Formula; Symmetry; Case; Method; Remark; Result
C15 ScAl2; Fd-3m; Mg substituting for Sc, 1 in 8; DFT-PBEsol; -; density of states within about 0.4 eV of the Fermi level 0.506 states/eV per atom
HgBa₂CuO₄; P4/mmm, no. 123; -; DFT-PBE; -; density of states within about 0.4 eV of the Fermi level 0.095 states/eV per atom
Ti₂CN; R3̄m, no. 166; S_N, 1/7 substitution; DFT (LDA); -; density of states within about 0.4 eV of the Fermi level 0.342 states/eV per atom
LaFe₄P₁₂; Im3̄, no. 204; neutral La_Fe, 34-atom host supercell; DFT-r2SCAN; -; density of states within about 0.4 eV of the Fermi level 0.131 states/eV per atom
ordered Ta₂.₅Nb₀.₅Sb; P4̄m2, no. 115; -; LAK; -; "density of states within about 0.4 eV of the Fermi level 0.419 states/eV per atom; energy of mixing from Nb3Sb and Ta3Sb in the Pm-3n structure 1.519 meV/atom"
ordered Sn₀.₂₅Si₀.₂₅Ge₀.₅; Pm, no. 6; neutral Siᵢ, 24-atom host supercell; PW91; -; density of states within about 0.4 eV of the Fermi level 0.159 states/eV per atom
ordered Sn₀.₅Ge₀.₂₅Si₀.₂₅; R3m, no. 160; -; DFT-r2SCAN; -; density of states within about 0.4 eV of the Fermi level 0.163 states/eV per atom
BiRuO₃; R3c, no. 161; Hf_Bi, 1/6 substitution; DFT-PBE; doubtful; density of states within about 0.4 eV of the Fermi level 0.565 states/eV per atom
CuCr2S4; I41/amd; neutral Cu vacancy, 28-atom cell; DFT-PBE; -; "density of states within about 0.4 eV of the Fermi level 0.450 states/eV per atom; spin polarisation near the Fermi level 79.92 %; net spin moment of the cell 19.18 μB; largest spin moment on one atom 2.467 μB"
ZrTi₃NbN₅; I4mm, no. 107; S_N (next to 1 Nb and 5 Ti), with 10% sulfur; DFT-r2SCAN; -; density of states within about 0.4 eV of the Fermi level 0.414 states/eV per atom
1T-NbS₂; -; neutral Hᵢ, +1% biaxial strain in the (0001) plane, 27-atom supercell; PBE+D3(BJ); -; density of states within about 0.4 eV of the Fermi level 0.371 states/eV per atom
C14 Laves phase TiFe2; P63/mmc; Mn substituting for Ti, 8.33% Mn; DFT-PBEsol; -; "density of states within about 0.4 eV of the Fermi level 1.303 states/eV per atom; spin polarisation near the Fermi level -9.03 %; net spin moment of the cell 19.79 μB; largest spin moment on one atom 2.853 μB"
B2 ScAl; Pm3̄m, no. 221; Ni_Sc, 1/16 substitution; DFT-PBEsol; -; density of states within about 0.4 eV of the Fermi level 0.512 states/eV per atom
YScCo₄B₄; P4/mmm, no. 123; -; RPBE; -; density of states within about 0.4 eV of the Fermi level 0.455 states/eV per atom
TaMoAs4; P1; -; DFT-PBE; -; density of states within about 0.4 eV of the Fermi level 0.429 states/eV per atom
Cr₂Tl; I4/mmm, no. 139; neutral Tl_Cr, 27-atom host supercell; AM05; -; density of states within about 0.4 eV of the Fermi level 0.949 states/eV per atom